Simulation summary

Ge, Sb interstitial, lowest-energy structure on the migration pathway by DFT-HSE06 (remark: a rival form or path lies close; the same calculation in r2SCAN missed its lab check) => defect relaxation volume in charge state +1 at E_F = E_VBM 34.7 Å^3, defect relaxation volume in charge state +1 at E_F = E_CBM 42.8 Å^3
TaN (P-6m2), F interstitial, F at its preferred site, with 3 Ta and 6 N in its coordination shell by DFT-r2SCAN (remark: rough, from a coarse k-mesh) => relaxation volume 9.8 Å^3
beta-SiC, Mg interstitial, lowest-energy structure on the migration pathway by DFT-PBEsol (remark: not checked against measurements) => defect relaxation volume in charge state +2 at E_F = E_VBM 13.6 Å^3, defect relaxation volume in charge state +2 at E_F = E_CBM 12.3 Å^3
Si, B interstitial, most stable geometry for each charge state by DFT-HSE06 => defect relaxation volume in charge state +1 at E_F = E_VBM -3.2 Å^3, defect relaxation volume in charge state +1 at E_F = E_CBM -6.1 Å^3, dΔE_f/dε for (001) in-plane biaxial strain (positive in tension), q = +1, ε_F = 0 at the VBM 25 meV/%, strain derivative of the defect formation energy for uniaxial stress along [110] (tensile strain positive), charge state +1, E_F at the VBM, minimum over defect orientations 2 meV/%, strain coefficient of the formation energy (tension positive) for uniaxial loading along [110] with free lateral relaxation, most positive over orientations, charge +1, Fermi level at E_V 21 meV/%
monoclinic HfO2 (P2_1/c), O monovacancy paired with Si incorporated on the Hf sublattice, most stable geometry for each charge state by DD-r2SCAN (remark: not checked against measurements) => defect relaxation volume in charge state -1 at E_F = E_VBM 4.9 Å^3, defect relaxation volume in charge state -1 at E_F = E_CBM 3.6 Å^3
Ru, Nb-vacancy complex, lowest-energy structure on the migration pathway by DFT-PBEsol (remark: a rival form or path lies close; this method missed its lab check) => relaxation volume -0.5 Å^3
InGaZnO4 (P2/m), Si on Ga's site next to Zn on Ga's site, with its cations ordered, in its lowest form at each charge by HSEsol (remark: not checked against measurements) => defect relaxation volume in charge state +1 at E_F = E_VBM 2.1 Å^3, defect relaxation volume in charge state +1 at E_F = E_CBM 5.7 Å^3
beta-Si3N4, Mg interstitial, lowest-energy structure on the migration pathway by DFT-PBEsol (remark: not checked against measurements) => defect relaxation volume in charge state +2 at E_F = E_VBM 2.3 Å^3, defect relaxation volume in charge state +2 at E_F = E_CBM 6.5 Å^3
MnP-type NiSi, Au incorporated on the Ni sublattice by DFT-PBEsol (remark: not checked against measurements) => relaxation volume 9.4 Å^3, rate of change of formation energy with (001) in-plane biaxial tensile strain -133 meV/%, strain derivative of the defect formation energy under uniaxial tension along [100] -35 meV/%
monoclinic ZrO2 (P21/c), interstitial O next to interstitial O, in its lowest form at each charge by DFT-r2SCAN (remark: not checked against measurements) => defect relaxation volume in charge state +1 at E_F = E_VBM 9.6 Å^3, defect relaxation volume in charge state +1 at E_F = E_CBM 9.7 Å^3
bixbyite In2O3, W incorporated on the In sublattice, most stable geometry for each charge state by DFT-HSE06 (remark: an unsure charge correction; not checked against measurements) => defect relaxation volume in charge state +3 at E_F = E_VBM 1.2 Å^3, defect relaxation volume in charge state +3 at E_F = E_CBM 19.0 Å^3
MgO, Mg monovacancy paired with Ga incorporated on the Mg sublattice, lowest-energy structure on the migration pathway by DFT-r2SCAN (remark: a rival form or path lies close; not checked against measurements) => defect relaxation volume in charge state -1 at E_F = E_VBM 1.4 Å^3, defect relaxation volume in charge state -1 at E_F = E_CBM -8.4 Å^3
HfZrO4 (Pc), Sb on Hf's site, an ordered alloy, in its lowest form at each charge by DD-r2SCAN (remark: not checked against measurements) => defect relaxation volume in charge state +1 at E_F = E_VBM 0.9 Å^3, defect relaxation volume in charge state +1 at E_F = E_CBM 3.0 Å^3, dΔE_f/dε for (001) in-plane biaxial strain (positive in tension), q = +1, ε_F = 0 at the VBM -34 meV/%, formation energy change per unit tensile strain under [100] uniaxial stress, q = +1, E_F at the valence band maximum -72 meV/%
sapphire (Al2O3), Ru incorporated on the Al sublattice, most stable geometry for each charge state by DD-r2SCAN (remark: not checked against measurements) => defect relaxation volume in charge state +1 at E_F = E_VBM 6.0 Å^3, defect relaxation volume in charge state +1 at E_F = E_CBM 14.0 Å^3
GaN, N monovacancy paired with Ge incorporated on the Ga sublattice, most stable geometry for each charge state by DFT-r2SCAN (remark: not checked against measurements) => defect relaxation volume in charge state +1 at E_F = E_VBM -0.4 Å^3, defect relaxation volume in charge state +1 at E_F = E_CBM 5.3 Å^3, dΔE_f/dε for (001) in-plane biaxial strain (positive in tension), q = +1, ε_F = 0 at the VBM 96 meV/%, formation energy change per unit tensile strain under [100] uniaxial stress, q = +1, E_F at the valence band maximum 32 meV/%
Al (Fm-3m), substitutional Te by DFT-r2SCAN => relaxation volume in a 216-site supercell 15.2 Å^3, distance from the point-defect atom to the closest aluminum atom 2.93 angstrom
ScAl3 (Pm-3m), P bound to the Al vacancy, P coordination: 4 Sc + 8 Al by DFT-r2SCAN (remark: rough, from a coarse k-mesh) => relaxation volume -3.0 Å^3
rock-salt TiN (Fm-3m), In on Ti's site by DFT-r2SCAN (remark: not checked against measurements) => relaxation volume 6.8 Å^3, rate of change of formation energy with (001) in-plane biaxial tensile strain -196 meV/%, strain derivative of the defect formation energy under uniaxial tension along [100] -80 meV/%
beta-Ga2O3 (C2/m), K on Ga's site, in its lowest form at each charge by DFT-r2SCAN (remark: not checked against measurements) => defect relaxation volume in charge state -2 at E_F = E_VBM 18.3 Å^3, defect relaxation volume in charge state -2 at E_F = E_CBM 3.8 Å^3, dΔE_f/dε for (001) in-plane biaxial strain (positive in tension), q = -2, ε_F = 0 at the VBM -329 meV/%, formation energy change per unit tensile strain under [100] uniaxial stress, q = -2, E_F at the valence band maximum -64 meV/%
zircon-type ZrSiO4, N incorporated on the O sublattice, most stable geometry for each charge state by DFT-r2SCAN (remark: not checked against measurements) => defect relaxation volume in charge state -1 at E_F = E_VBM 3.4 Å^3, defect relaxation volume in charge state -1 at E_F = E_CBM -1.1 Å^3, dΔE_f/dε for (001) in-plane biaxial strain (positive in tension), q = -1, ε_F = 0 at the VBM -42 meV/%, strain derivative of the defect formation energy for uniaxial stress along [100] (tensile strain positive), charge state -1, E_F at the VBM, minimum over defect orientations -21 meV/%, strain coefficient of the formation energy (tension positive) for uniaxial loading along [100] with free lateral relaxation, most positive over orientations, charge -1, Fermi level at E_V -19 meV/%
ZnO, Li interstitial paired with Cu incorporated on the Zn sublattice, most stable geometry for each charge state by DFT-HSE06 (remark: not checked against measurements) => defect relaxation volume in charge state +1 at E_F = E_VBM 5.6 Å^3, defect relaxation volume in charge state +1 at E_F = E_CBM 8.2 Å^3, dΔE_f/dε for (001) in-plane biaxial strain (positive in tension), q = +1, ε_F = 0 at the VBM -56 meV/%, strain derivative of the defect formation energy for uniaxial stress along [100] (tensile strain positive), charge state +1, E_F at the VBM, minimum over defect orientations -36 meV/%, strain coefficient of the formation energy (tension positive) for uniaxial loading along [100] with free lateral relaxation, most positive over orientations, charge +1, Fermi level at E_V -2 meV/%
cubic Y2O3 (Ia-3), H interstitial paired with N incorporated on the O sublattice, most stable geometry for each charge state by DFT-HSE06 (remark: the pair may not be bound; not checked against measurements) => defect relaxation volume in charge state +3 at E_F = E_VBM 10.3 Å^3, defect relaxation volume in charge state +3 at E_F = E_CBM 24.2 Å^3
A-type La2O3, Sc incorporated on the La sublattice, most stable geometry for each charge state by DFT-HSE06 (remark: not checked against measurements) => Ω_rel at q = 0 -4.6 Å^3, slope of the defect formation energy versus biaxial strain in the (001) plane (tensile positive) for charge state 0 123 meV/%, ∂E_form/∂ε for [100] uniaxial loading with free lateral relaxation, tensile strain positive, charge 0 21 meV/%
anatase TiO2 (I41/amd), Cu on Ti's site, in its lowest form at each charge by DD-r2SCAN (remark: not checked against measurements) => defect relaxation volume in charge state -2 at E_F = E_VBM 2.8 Å^3, defect relaxation volume in charge state -2 at E_F = E_CBM 3.3 Å^3